Calculated properties

compound	system	method	remark	result
low-density amorphous InGaZnO4 (4.75 g/cm³)	In atom (neighbours O at 2.06, 2.11, 2.17, 2.19 and 2.25 Å; nearest metal Zn at 2.99 Å; 4.74 Å from the defect) at an O vacancy (charge +1; the missing O was bonded to 2 In and 1 Ga; nearest metals Ga at 1.8 Å, In at 2.3 Å, In at 2.6 Å, Zn at 2.7 Å and Ga at 3.1 Å)	r²SCAN	a learned potential made the glass; this form is never the stable one in HSE06	s-orbital spin population in the atom's PAW sphere 0.003 electrons; p-projected spin density integrated over the atomic PAW sphere 0.002 electrons; d-orbital spin population in the atom's PAW sphere 0.000 electrons
amorphous ternary oxide containing indium and zinc in a mole ratio of 1 to 2	O atom (neighbours Zn at 1.89 Å (which has 2 O), Zn at 2.00 Å (4 O), Zn at 2.00 Å (4 O), Zn at 2.02 Å (4 O); 3.13 Å from the defect) at an O vacancy (charge +1; the missing O was bonded to 1 In and 3 Zn; nearest metals Zn at 1.9 Å, Zn at 2.5 Å, In at 2.5 Å, Zn at 2.7 Å and Zn at 3.0 Å)	r²SCAN	a learned potential made the glass; this form is never the stable one in HSE06	s-orbital spin population in the atom's PAW sphere 0.004 electrons; p-projected spin density integrated over the atomic PAW sphere 0.049 electrons